With r²SCAN, we obtain for Zn3Se2Te in P3m1 a cell parameter a of 4.119 Å and a unit cell dimension c of 10.07 Å.
Calculations on Mn substituting for Sc in wolframite-type ScNbO4 in P2/c (1 in 4) with LMBJ yield a net magnetic moment of the simulation cell (spin only) of 4 μ_B and a maximum spin magnetic moment on a single atom of 3.588 μ_B.
Calculations on neutral Hf on the Ge site (Hf(Ge)) in hexagonal HfRh₆Ge₃P in P-6m2 (33-atom cell, from the pure elements) with HSE06 (remark: doubtful: it includes the strain energy of another functional's geometry) yield an energy of formation of 0.61 eV.
Calculations on hexagonal HfZr₂TaN₄ in P-6m2 with r²SCAN yield a cell parameter a of 3.111 Å and a unit cell dimension c of 11.00 Å.
With r²SCAN+rVV10, we obtain for W on the Ta site (W(Ta)) in rhombohedral Ti₇TaC₄ in R3m (1 in 4) an average DOS within approximately ±0.4 eV of the Fermi level of 0.554 states/eV per atom.
Calculations on monoclinic Cd₂Ga₈P₈SeS in Pm with SCAN yield a theoretical band gap of 1.76 eV.
With PBEsol, we obtain for tetragonal Ti₃CrPt₁₂ in P4/mmm a cell parameter a of 3.892 Å and a unit cell dimension c of 15.57 Å.
With PBEsol, we obtain for triclinic Mn₂FePtNi₄Pd₄ in P1 a volume per atom of 12.8 Å³/atom.